Calculated properties

According to r²SCAN, a Ga atom (bonded to 4 O; 3.58 Å from the defect) at an O vacancy (charge 0; the missing O was bonded to 1 In and 2 Zn; nearest metals Zn at 1.7 Å, Zn at 1.7 Å, In at 2.5 Å, Ga at 3.6 Å and Zn at 3.6 Å) in a-InGaZnO4 model prepared by cooling at 270 K/ps (remark: such values missed their lab check; a learned potential made the glass) has a C_Q(⁷¹Ga) of -9.2 MHz and an electric field gradient asymmetry parameter of 0.60.